According to DFT (PBEsol), Sr2MnTeO6 in C2/m, monoclinic has a calculated band gap of 0.00 eV.
At the DFT (PBEsol) level, a sheet of Bi2Te2S (+1% biaxial strain in its plane) shows a calculated band gap of 0.87 eV.
According to DFT (PBEsol), an ultrathin sheet of NbZrS2Te2 (isotropic in-plane strain of -2.4%) has a calculated band gap of 0.00 eV.
According to HSE06@PBE, Tl2Ga2SeTe3 in Pma2, orthorhombic has a calculated band gap of 0.93 eV.
According to HSE06@PBE, In4N3Cl3 in Cm, monoclinic (-1% biaxial strain parallel to (001)) (remark: doubtful: the step to a band edge, which was taken from another method's bands, may not hold here) has a calculated band gap of 0.61 eV.
According to DFT (PBEsol), Sr2AsH in P4/mmm, tetragonal has a calculated band gap of 0.00 eV.
According to hybrid DFT (HSE06), Cu2InAlO4 in P-3m1, trigonal (-0.5% [0001] uniaxial strain) has a calculated band gap of 2.00 eV.
At the DFT (PBEsol) level, CoNiSi4 in R-3m, rhombohedral (+2% biaxial strain parallel to (0001)) shows a calculated band gap of 0.00 eV.
According to DFT (PBEsol), Sr2TiRuO6 in I4/m, tetragonal (+3% axial strain along [001] at fixed cross-section) has a calculated band gap of 0.00 eV.
At the PBE+D3(BJ) level, a sheet of Bi2Te2Se shows a calculated band gap of 1.01 eV.
According to HSE06@PBE, an ultrathin sheet of ordered GaSe0.5S0.5 has a calculated band gap of 2.82 eV.
According to DFT (PBEsol), AuNaTe4 in P2/c, monoclinic (at 8 gigapascals) has a calculated band gap of 0.00 eV.
At the DFT (PBE) level, Cr4AlGeC2 in P-6m2, hexagonal shows a calculated band gap of 0.00 eV.
According to DFT (PBE), In5GaP2Sb4 in Cm, monoclinic (+2% biaxial (001) strain at constant perpendicular cell length) has a calculated band gap of 0.00 eV.
According to HSE06@PBE, ordered Mg0.75Zn0.25S in Pm-3m, cubic has a calculated band gap of 1.09 eV.
According to revPBE, Bi2FeAlO6 in P4/mmm, tetragonal has a calculated band gap of 0.00 eV.